1. VCo5Ni6 [Immm]: r2SCAN V 3d electron count per atom (filled states) 4.0, band center ε_3d − E_F of occupied V states -2.71 eV, Co 3d electron count per atom (filled states) 7.7, band center ε_3d − E_F of occupied Co states -2.97 eV, Ni 3d electron count per atom (filled states) 8.8, band center ε_3d − E_F of occupied Ni states -2.43 eV
2. RbIrPoO6 [P312]: r2SCAN basal-plane hole effective mass 0.71 m_e
3. MgPd6Cu5 [Cmmm]: r2SCAN avg. Bader vol. (Mg) 5.1 Å^3, avg. Bader vol. (Pd) 16.8 Å^3, avg. Bader vol. (Cu) 11.2 Å^3
4. NaCu3F7 [C2/c]: r2SCAN hole mass along the b-axis 12 m_e
5. K2Mo3O10 [C2/c]: r2SCAN E_form -2.21 eV/atom
6. Ba3ZnGa [Cmcm]: r2SCAN+rVV10 avg. Bader vol. (Ba) 37.2 Å^3, avg. Bader vol. (Zn) 38.6 Å^3, avg. Bader vol. (Ga) 43.1 Å^3
7. Pd4Au3Sb [I4/mmm]: r2SCAN DOS(E_F) (with SOC) 0.35 per eV per atom
8. Ag2Zn9In [R-3m]: r2SCAN V/N 15.8 Å^3/atom
9. Y2BiGaS6 [P21/m]: r2SCAN+rVV10 ratio of bulk to shear moduli (K/G) 1.86, longitudinal sound velocity v_L 3.84 km/s, transverse speed of sound 2.15 km/s, average elastic wave velocity v_m 2.39 km/s, θ_D 243 K, κ_min 0.53 W/m-K
10. C22H14Br2F4N6O2Zn [C2]: r2SCAN+rVV10 electron effective mass 8.00 m_e
11. BaCuBi [P63/mmc]: r2SCAN+rVV10 ratio of bulk to shear moduli (K/G) 1.52, longitudinal sound velocity v_L 3.37 km/s, transverse speed of sound 2.00 km/s, average elastic wave velocity v_m 2.21 km/s, θ_D 212 K, κ_min 0.42 W/m-K
12. Ba2MgAl3Ge4 [P-4m2]: r2SCAN CIELAB lightness L* 75, CIELAB a* -2, CIE b* -5, metric chroma C*_ab 6